When Ti2PdNi3Al2 (P3m1) (ε_[1-100] = -2%, uniaxial) is calculated with DFT-PBEsol, the DOS near EF (about ±0.2 eV) is 0.702 states/eV per atom, the strain energy per atom is 3.602 meV atom⁻¹ and the longitudinal stress in uniaxial tension (+) or compression (−) is -4.071 GPa. When ordered Ta0.6Nb0.4C (Immm) is calculated with DFT-r2SCAN, the DOS near EF (about ±0.2 eV) is 0.319 states/eV per atom. We ran rVV10 on hexagonal Sb2Te ([11-20]–[1-100] shear strain: +4.5%) and found that its DOS near EF (about ±0.2 eV) is 0.084 states/eV per atom, its strain energy per atom is 5.453 meV atom⁻¹ and its shear stress σs is 1.095 GPa. When VPd3 (P6_3/mmc) (ε_biax = +1.5% in the (0001) plane) is calculated with DFT-HSE06, the DOS near EF (about ±0.2 eV) is 0.520 states/eV per atom, the spin polarisation near the Fermi level is 55.59 % and the largest single-site spin moment (m_max) is 2.097 μB. When 2Ha-tantalum diselenide (ε_[1-100] = -2.4%, uniaxial) is calculated with MS-PBEl, the DOS near EF (about ±0.2 eV) is 0.765 states/eV per atom. When ZrTiVSe6 (Cm) is calculated with rVV10, the DOS near EF (about ±0.2 eV) is 0.525 states/eV per atom, the spin polarisation near the Fermi level is 71.44 % and the largest single-site spin moment (m_max) is 1.177 μB. We ran DFT-PBEsol on PdPtGe (P63mc) (-1.2% biaxial strain in the (0001) plane) and found that its DOS near EF (about ±0.2 eV) is 0.326 states/eV per atom, its strain energy per atom is 2.999 meV atom⁻¹ and its average in-plane normal stress (+ tensile, − compressive) is -2.572 GPa. We ran r2SCAN+D4 on HgGaSSe (P63mc) and found that its DOS near EF (about ±0.2 eV) is 0.382 states/eV per atom. We ran DFT-PBEsol on MoCr5 (Cmmm) and found that its DOS near EF (about ±0.2 eV) is 0.698 states/eV per atom. When Nb3Ga4 (Immm) is calculated with rMS-RPBEl, the DOS near EF (about ±0.2 eV) is 0.433 states/eV per atom. We ran AM05 on Ta4W5 (C2/m) and found that its DOS near EF (about ±0.2 eV) is 0.605 states/eV per atom. We ran DFT-r2SCAN on Nb3W5 (Im-3m) (ε_biax = -1.2% in the (001) plane) and found that its DOS near EF (about ±0.2 eV) is 0.448 states/eV per atom, its strain energy per atom is 6.980 meV atom⁻¹ and its average in-plane normal stress (+ tensile, − compressive) is -5.760 GPa. We ran DFT (LDA) on CaCuO2 (Cmmm) and found that its DOS near EF (about ±0.2 eV) is 0.272 states/eV per atom. We ran AM05 on VRuCoPt (Pmmm) and found that its DOS near EF (about ±0.2 eV) is 0.680 states/eV per atom and its ⟨vF⟩ is 3.864 10⁵ m/s. When Ti7Te (Fm-3m) (under 12 GPa pressure) is calculated with rSCAN, the DOS near EF (about ±0.2 eV) is 1.145 states/eV per atom. When Ti4NiGaN2 (P-6m2) is calculated with WC, the DOS near EF (about ±0.2 eV) is 0.732 states/eV per atom. We ran DFT-PBEsol on Y4TiP5 (I4/m) and found that its DOS near EF (about ±0.2 eV) is 0.279 states/eV per atom. We ran BLYP on ordered La3In0.5Ga0.5 (P-6m2) (under 3 GPa pressure) and found that its DOS near EF (about ±0.2 eV) is 1.201 states/eV per atom. When ZrTiMoPd (P4mm) is calculated with DFT (LDA), the DOS near EF (about ±0.2 eV) is 0.684 states/eV per atom and the ⟨vF⟩ is 3.418 10⁵ m/s. We ran DFT (LDA) on Sc2IrZn (Fm-3m) and found that its DOS near EF (about ±0.2 eV) is 0.532 states/eV per atom and its ⟨vF⟩ is 5.223 10⁵ m/s. We ran HSE12s on CaCu2Al (R-3m) (on the lattice of BaCu2Al) and found that its DOS near EF (about ±0.2 eV) is 0.422 states/eV per atom and its ⟨vF⟩ is 8.139 10⁵ m/s. When ordered Cs0.5Rb1.5CuSn (Pm) is calculated with mTASK, the DOS near EF (about ±0.2 eV) is 0.633 states/eV per atom. When NiCuCl6 (R-3) is calculated with WC, the DOS near EF (about ±0.2 eV) is 1.085 states/eV per atom. When TaIr3 (I4/mmm) is calculated with DFT-HSE06, the DOS near EF (about ±0.2 eV) is 0.401 states/eV per atom, the arithmetic mean of the Voigt and Reuss shear moduli is 226.1 GPa, the E_Hill is 560.6 GPa, the C11 is 573.5 GPa, the C12 is 263.8 GPa and the C13 is 235.1 GPa.